Simulation summary

A nearest-neighbor N_S–Va_S pair in 2H-molybdenum disulfide (2H polytype, at the measured lattice, charge +1, C3v symmetry) was studied in PBEsol (remark: the structure may be metastable in r2SCAN), where its interatomic distance d_N–Mo from the defect N, averaged over 3 adjacent Mo atoms equals 1.933 angstrom.